First-principles data

Crystal  Space group  System  Functional  Remark  Mean density of states in a window of roughly ±0.4 eV centred on EF [states/eV per atom]
TiSe2  -  Bi substituting for Ti in a sheet, 25% Bi  GGA-PBE  doubtful  0.361
trigonal MoNbSe₄  P-3m1  Hᵢ× defect, supercell of 36 atoms  GFN1-xTB (tight binding)  doubtful: the cell's symmetry or starting geometry may have kept it from a lower structure  0.542